## AgLiH2O2 (Pm), at 8 GPa
DFT-PBEsol results
lattice parameter along the a axis: 3.381 Å
b-axis length: 3.216 Å
c: 4.965 Å
ρ: 4.737 g/cm^3
average nearest-neighbour interatomic distance: 1.354 Å
minimum first-shell distance around Li: 1.853 Å

## lead zirconium hafnium oxide Pb2ZrHfO6 (P4/mmm)
DFT-PBE results
lattice parameter along the a axis: 5.898 Å
c: 4.170 Å
ρ: 8.930 g/cm^3
average nearest-neighbour interatomic distance: 2.254 Å
minimum first-shell distance around Hf: 2.077 Å
longest center-to-vertex distance in the Hf coordination polyhedron: 2.085 Å